{"compound": "ordered Cd0.75Hg0.25S0.5Te0.5(11-20) surface", "space_group": "P3m1", "system": "film thickness 8.7 Å", "method": "AM05", "CBM depth below vacuum [eV]": 3.88}
{"compound": "C15 ZrCr2", "system": "substitutional Y on the Zr site, substituted fraction x = 1/8", "method": "r2SCAN+rVV10", "remark": "doubtful: it includes the strain energy of another functional's geometry", "substitutional energy [eV]": 1.68}
{"compound": "TaNi2S3", "space_group": "P2_1/m", "method": "HSE06+D3(BJ)", "calculated band gap [eV]": 0.00}
{"compound": "Sr2NF", "system": "(001) slab, ~13 Å thick, outermost F replaced by H", "method": "hybrid DFT (HSE06)", "calculated band gap [eV]": 1.94}
{"compound": "PtNi6Zn2(100) surface", "space_group": "C2/m", "system": "film thickness 3.8 Å", "method": "DFT (r2SCAN)", "nearest-neighbor distance averaged over all atoms [Å]": 2.398, "film thickness measured between the outermost atomic centers [Å]": 2.575, "minimum nearest-neighbour distance [Å]": 2.248}
{"compound": "Ga4BP5", "space_group": "R3m", "method": "PET-OMat-S (machine-learned potential)", "softest optical mode frequency at q = 0 (negative if unstable) [cm-1]": 60.05}
{"compound": "ZnSb2(001) surface", "space_group": "P2_1/c", "system": "film thickness 8.6 Å", "method": "PET-OMat-S (machine-learned potential)", "specific surface energy [J/m2]": 0.32}
{"compound": "In2Al3P3As2", "space_group": "Cm", "system": "(010) surface, 4.0 Å film", "method": "DFT (r2SCAN)", "specific surface energy [J/m2]": 0.64}
{"compound": "MgLi2SiS4", "space_group": "I-42m", "method": "DFT (PBEsol)", "elastic stiffness coefficient c33 [GPa]": 53.65, "elastic stiffness coefficient c44 [GPa]": 22.21, "Poisson's ratio (Hill)": 0.322, "aggregate compressional wave velocity VP [km s⁻¹]": 5.875, "vt (polycrystal) [km s⁻¹]": 3.011, "ΘD (elastic) [K]": 371.7}
{"compound": "Mg3Sc4Hf", "space_group": "P4/mmm", "method": "DFT (PBEsol)", "DOS near EF (about ±0.2 eV) [states/eV per atom]": 1.168, "isotropic shear modulus μ (Hill approximation) [GPa]": 32.20, "Hill Young's modulus EH [GPa]": 81.07, "elastic stiffness coefficient c11 [GPa]": 106.0, "elastic stiffness coefficient c12 [GPa]": 16.81, "elastic stiffness coefficient c13 [GPa]": 47.03}
{"compound": "KMgSbCl6(11-20) surface", "space_group": "P312", "system": "film thickness 13.4 Å", "method": "DFT (r2SCAN)", "ionisation energy [eV]": 6.99}
{"compound": "ordered Cd0.8Zn0.2S0.8Te0.2(11-20) surface", "space_group": "R3m", "system": "film thickness 4.1 Å", "method": "HISS+SOC", "calculated min. direct gap [eV]": 3.435}
{"compound": "KMnF3", "space_group": "P2_1/m", "method": "hybrid DFT (HSE06)", "remark": "not the ground state", "net magnetization [μB/atom]": 1.00}
{"compound": "Ca3Pt3Cu", "space_group": "Cmcm", "system": "neutral interstitial C, pure-element reservoirs, 42-atom supercell", "method": "DFT (r2SCAN)", "energy of formation [eV]": 1.87}
{"compound": "LaInOSe2", "space_group": "Aem2", "method": "DFT (r2SCAN)", "cell length a [Å]": 13.41, "lattice constant b [Å]": 5.832, "length of lattice vector c [Å]": 5.928}
{"compound": "Rh3Pt", "space_group": "P4/mmm", "method": "DFT (r2SCAN)", "DOS near EF (about ±0.2 eV) [states/eV per atom]": 1.299, "mean Fermi velocity ⟨vF⟩ [10⁵ m/s]": 4.205}
{"compound": "LuPtP", "space_group": "P-6m2", "system": "(11-20) surface, 4.1 Å film", "method": "DFT (PBEsol)", "vacuum work function [eV]": 4.18}
{"compound": "La8Bi3Te4Se", "space_group": "R-3m", "system": "substitutional W on the Bi site, substituted fraction x = 1/6", "method": "rev-vdW-DF2", "DOS near EF (about ±0.4 eV) [states/eV per atom]": 0.461}
{"compound": "ordered Mg0.5Hg0.5S", "space_group": "I-42d", "system": "neutral S self-interstitial, pure-element reservoirs, 40-atom supercell", "method": "PET-OMat-S (machine-learned potential)", "energy of formation [eV]": 1.17}
{"compound": "VPt3", "space_group": "Pm-3m", "system": "substitutional Hf on the Pt site, substituted fraction x = 1/24", "method": "hybrid DFT (HSE06)", "substitutional energy [eV]": -1.52}
{"compound": "PdNi5Te8", "space_group": "F-43m", "method": "mBEEF", "remark": "doubtful: it includes the strain energy of another functional's geometry", "ΔEf [eV per atom]": -0.31}
{"compound": "Sr2Pd", "system": "(001) slab, ~10 Å thick, outermost Sr replaced by La", "method": "SOGGA", "vacuum work function [eV]": 2.45}
{"compound": "ordered Hf1.5Zr1.5ZnO", "space_group": "Cm", "method": "DFT (r2SCAN)", "crystal density [g/cm³]": 9.752, "nearest-neighbor distance averaged over all atoms [Å]": 2.372, "cell length a [Å]": 11.10, "lattice constant b [Å]": 3.380, "length of lattice vector c [Å]": 8.825, "angle β between the conventional lattice vectors a and c [°]": 90.05}
{"compound": "RhCu4Zn5", "space_group": "P4/mmm", "system": "(110) surface, 4.2 Å film", "method": "BEEF-vdW", "remark": "doubtful", "DOS near EF (about ±0.2 eV) [states/eV per atom]": 0.425}
{"compound": "TiCu2Sb", "space_group": "P4/mmm", "system": "neutral vacant Ti site, 32 atoms/cell", "method": "r2SCAN+D3(BJ)-ATM", "DOS near EF (about ±0.4 eV) [states/eV per atom]": 0.495}
{"compound": "BaSrSeTe", "space_group": "R3m", "method": "DFT (PBEsol)", "calculated band gap [eV]": 1.51}
{"compound": "CeCuOTe", "space_group": "P4/nmm", "method": "DFT (PBEsol)", "volume [Å³ per atom]": 18.7}
{"compound": "CeCuOS(100) surface", "space_group": "P4/nmm", "system": "film thickness 5.8 Å", "method": "DFT (PBEsol)", "vacuum work function [eV]": 3.03}
{"compound": "La3Au2Ag3(10-10) surface", "space_group": "P-62m", "system": "film thickness 12.9 Å", "method": "DFT (r2SCAN)", "specific surface energy [J/m2]": 1.13}
{"compound": "RbPS3", "space_group": "Immm", "system": "neutral S vacancy (3-fold site), 40-atom cell, from the pure elements", "method": "DFT (r2SCAN)", "energy of formation [eV]": 1.07}
{"compound": "PdCo2Sn4", "space_group": "P-1", "method": "hybrid DFT (HSE06)", "calculated band gap [eV]": 0.00}
{"compound": "delafossite AgInO2", "system": "substitutional Lu on the In site, substituted fraction x = 1/7", "lab value": "undoped AgInO2 (R-3m): band gap = 2.0 eV", "method": "hybrid DFT (HSE06)", "calculated widest band gap in the vicinity of the Fermi level [eV]": 1.912, "calculated E_LUMO − E_HOMO [eV]": 1.912}